Computed values

compound  symmetry  case  functional  remark  result
rhombohedral LaAlO3  R-3c  Pb on Al's site  r²SCAN  -  Bader charge of the Pb atom in charge state +1 2.25 e; Bader charge of the Pb atom in charge state -1 1.33 e
fluorite calcium difluoride  -  substitutional Pb impurity at the Ca site  r²SCAN  this charge state isn't settled  Bader charge of the Pb atom in charge state -4 -1.17 e
zircon-type ZrSiO4  -  substitutional Pb impurity at the Zr site  r²SCAN  -  Bader charge of the Pb atom in charge state 0 2.38 e; Bader charge of the Pb atom in charge state -1 1.92 e; Bader charge of the Pb atom in charge state -2 1.51 e